Simulation summary

reaction RuCp2(g) + chd(g) → Ru(s) + C6H6(g) + 2 CpH(g), chd: 1,3-cyclohexadiene by optB88-vdW//rev-vdW-DF2 (remark: this method missed its lab check, putting depositions too far uphill) → electronic contribution to the reaction energy -0.26 eV, reaction free energy ΔG(T = 200 °C, p_i = 1 bar for each gas) -1.17 eV, reaction free energy ΔG(T = 300 °C, p_i = 1 bar for each gas) -1.35 eV, reaction free energy ΔG(T = 400 °C, p_i = 1 bar for each gas) -1.52 eV
MoF₆ (g) + 3 HCHO (g) = Mo (s) + 3 CO (g) + 6 HF (g) by RPBE//rev-vdW-DF2 (remark: this method missed its lab check, putting depositions too far uphill) → electronic contribution to the reaction energy 2.19 eV, reaction free energy ΔG(T = 200 °C, p_i = 1 bar for each gas) -1.32 eV, reaction free energy ΔG(T = 300 °C, p_i = 1 bar for each gas) -2.02 eV, reaction free energy ΔG(T = 400 °C, p_i = 1 bar for each gas) -2.71 eV
reaction Rh(EtCp)(cod)(g) + 81/2 O3(g) → Rh(s) + 15 CO2(g) + 81/2 O2(g) + 21/2 H2O(g), cod: 1,5-cyclooctadiene by optB88-vdW//rev-vdW-DF2 (remark: this method missed its lab check, putting depositions too far uphill) → electronic contribution to the reaction energy -138.73 eV, reaction free energy ΔG(T = 200 °C, p_i = 1 bar for each gas) -155.30 eV, reaction free energy ΔG(T = 300 °C, p_i = 1 bar for each gas) -158.90 eV, reaction free energy ΔG(T = 400 °C, p_i = 1 bar for each gas) -162.40 eV
reaction Ir(CH2CHCH2)(CO)3(g) → Ir(s) + CH2CCH2(g) + 3 CO(g) + 1/2 H2(g) by r²SCAN+rVV10//rev-vdW-DF2 (remark: this method missed its lab check, putting depositions too far uphill) → electronic contribution to the reaction energy 3.52 eV, reaction free energy ΔG(T = 200 °C, p_i = 1 bar for each gas) 0.82 eV, reaction free energy ΔG(T = 300 °C, p_i = 1 bar for each gas) 0.33 eV, reaction free energy ΔG(T = 400 °C, p_i = 1 bar for each gas) -0.16 eV